{"formula": "amorphous SiO₂ with 4.1 OH/nm²", "case": "reaction O-H* + Ru(cymene)(chd) → O-Ru(chd)(cymene·H)* (Ru(cymene)(chd) = (1,3-cyclohexadiene)(p-cymene)ruthenium) at a full inhibitor layer of acetic acid (bound by AcOH + OH* → C2H3O2* + H2O; 3.4 per nm²), 1.45 nm² periodic slab, gas held at 10 Pa", "xc": "transition-state theory on optB88-vdW//r2SCAN+rVV10", "remark": "not checked against measurements; an unconfirmed saddle; one patch of a glass that a learned potential made; the product can fall back, so it assumes a further step that takes 1 s; the slab has a lower form; with estimated vibrations", "log10(net TOF / s⁻¹) at 150 °C, without competing reactions": -27.2, "log10(net TOF / s⁻¹) at 250 °C, without competing reactions": -25.1, "log10(net TOF / s⁻¹) at 350 °C, without competing reactions": -23.7}
{"formula": "pristine W(110)", "case": "reaction [C4H7O]* + HfCp(NMe2)3 → NMe2* + [C4H7O]Hf(C5H5)(NMe2)2* (HfCp(NMe2)3 = (cyclopentadienyl)tris(dimethylamido)hafnium) at a full inhibitor layer of butanal (bound by butanal → C4H7O* + ½ H2; 4.0 per nm²), 1.48 nm² periodic slab, gas held at 10 Pa", "xc": "transition-state theory on rev-vdW-DF2//r2SCAN+rVV10", "remark": "not checked against measurements; from a constrained structure, not a true saddle; the final products' energy is unknown; with estimated vibrations", "log10(net TOF / s⁻¹) at 150 °C, without competing reactions": -55.0, "log10(net TOF / s⁻¹) at 250 °C, without competing reactions": -45.8, "log10(net TOF / s⁻¹) at 350 °C, without competing reactions": -39.6}
{"formula": "pristine Cu(111)", "case": "reaction C2H3O2* + H2O → AcOH + OH* at a full inhibitor layer of acetic acid (bound by AcOH → C2H3O2* + ½ H2; 6.7 per nm²), 1.48 nm² periodic slab, gas held at 10 Pa", "xc": "transition-state theory on optB88-vdW//r2SCAN+rVV10", "remark": "r2SCAN+rVV10 missed its lab check on layers' densities and losses; includes a rearrangement of the surface; other bonds change too", "log10(net TOF / s⁻¹) at 150 °C, without competing reactions": -2.1, "log10(net TOF / s⁻¹) at 250 °C, without competing reactions": -1.4, "log10(net TOF / s⁻¹) at 350 °C, without competing reactions": -1.1, "log10(net TOF / s⁻¹) at 450 °C, without competing reactions": -0.9}
{"formula": "amorphous HfO₂ with 6.7 OH/nm²", "case": "reaction O-[C5H13O2Si]* + Hf(NMe2)4 → O-Hf(NMe2)3* + [C5H13O2Si]NMe2* (Hf(NMe2)4 = tetrakis(dimethylamido)hafnium) at a full inhibitor layer of trimethoxy(propyl)silane (bound by Si(nPr)(OMe)3 + H* → SiC5H13O2* + CH4O; 2.5 per nm²), 1.19 nm² periodic slab, gas held at 10 Pa", "xc": "transition-state theory on ωB97M-V//r2SCAN+rVV10", "remark": "not checked against measurements; from a constrained structure, not a true saddle; one patch of a glass that a learned potential made; the final products' energy is unknown; with estimated vibrations", "log10(net TOF / s⁻¹) at 150 °C, without competing reactions": -37.8, "log10(net TOF / s⁻¹) at 250 °C, without competing reactions": -32.1, "log10(net TOF / s⁻¹) at 350 °C, without competing reactions": -28.2}
{"formula": "amorphous Si₃N₄ with 4.3 NH₂ and 4.3 NH per 100 Å² of surface", "case": "reaction [C6H5O]* + MoO2Cl2 → Cl* + [C6H5O]MoO2Cl at a full inhibitor layer of phenol (bound by phenol → C6H5O* + H*; 1.7 per nm²), less one molecule per cell,, 1.16 nm² periodic slab, gas held at 10 Pa", "xc": "transition-state theory on optB88-vdW//r2SCAN+rVV10", "remark": "not checked against measurements; its edge-sharing tetrahedra may be unusually reactive; one patch of a glass that a learned potential made; the slab has a lower form; with estimated vibrations", "log10(net TOF / s⁻¹) at 250 °C, without competing reactions": -7.2, "log10(net TOF / s⁻¹) at 400 °C, without competing reactions": -5.9, "log10(net TOF / s⁻¹) at 550 °C, without competing reactions": -5.1}
{"formula": "amorphous TiO₂ with 4.1 OH/nm²", "case": "reaction MoCl5 → MoCl4* + Cl* at a full inhibitor layer of (dimethylamino)trimethylsilane (bound by SiMe3(NMe2) + H* → SiC3H9* + C2H7N; 3.4 per nm²), less one molecule per cell,, 1.46 nm² periodic slab, gas held at 10 Pa", "xc": "transition-state theory on rev-vdW-DF2//r2SCAN+rVV10", "remark": "not checked against measurements; a product has no bond to the surface, and might desorb; from a constrained structure, not a true saddle; one patch of a glass that a learned potential made; the product can fall back, so it assumes a further step that takes 1 s; with estimated vibrations", "log10(net TOF / s⁻¹) at 250 °C, without competing reactions": -4.6, "log10(net TOF / s⁻¹) at 400 °C, without competing reactions": -6.7, "log10(net TOF / s⁻¹) at 550 °C, without competing reactions": -8.0}
{"formula": "pristine Ru(0001)", "case": "reaction RuCp2 → C10H9Ru* + H* (by C-H scission; RuCp2 = bis(cyclopentadienyl)ruthenium) at a full inhibitor layer of bis(dimethylamino)dimethylsilane (bound by SiMe2(NMe2)2 → SiC6H17N2* + ½ H2; 1.9 per nm²), less one molecule per cell,, 1.57 nm² periodic slab, gas held at 10 Pa", "xc": "transition-state theory on optB88-vdW//r2SCAN+rVV10", "remark": "not checked against measurements; assumes that the H is carried off; from a constrained structure, not a true saddle; the top may be a constrained point on the way into the layer; with estimated vibrations", "log10(net TOF / s⁻¹) at 150 °C, without competing reactions": 4.2, "log10(net TOF / s⁻¹) at 250 °C, without competing reactions": 4.2, "log10(net TOF / s⁻¹) at 350 °C, without competing reactions": 4.0}
{"formula": "AlN(0001), with NH2 on three in four of the top Al atoms and NH3 on the rest, carrying the product of N-H* + Mo(NtBu)2(NMe2)2 → N-Mo(NtBu)2(NMe2)* + HNMe2", "case": "reaction Mo(NtBu)2(NMe2)* + H2 → MoH(NtBu)(NHtBu)(NMe2)*, 1.00 nm² periodic slab, gas held at 10 Pa", "xc": "transition-state theory on r2SCAN+rVV10", "remark": "not checked against measurements; the polar slab has an unscreened field; the precursor's own reaction is doubtful; the product can fall back, so it assumes a further step that takes 1 s; with estimated vibrations", "log10(net TOF / s⁻¹) at 150 °C, without competing reactions": -19.6, "log10(net TOF / s⁻¹) at 250 °C, without competing reactions": -18.1, "log10(net TOF / s⁻¹) at 350 °C, without competing reactions": -17.1, "log10(net TOF / s⁻¹) at 450 °C, without competing reactions": -16.3}